DFT results

* initially clean wurtzite ZnO(10-10) surface after adsorption of 1.5 HF molecules per nm², 1.34 nm² cell: r²SCAN+rVV10 highest occupied level of the slab (relative to vacuum) -6.52 eV, lowest unoccupied level of the slab (relative to vacuum) -5.21 eV
* diamond cubic Si (Fd-3m), Ta on Si's site, charge -1, spin 1, about Td symmetry, nucleus: Si with 4 Si at 2.36 Å, 6.67 Å from the atom with the most spin, mean of 12 alike: DD-PBE0 on HSE06 geometries (remark: the isotropic part lacks core polarization) isotropic ²⁹Si hyperfine coupling a -1.98 MHz, axial ²⁹Si hyperfine coupling b (A∥ = a + 2b) -0.05 MHz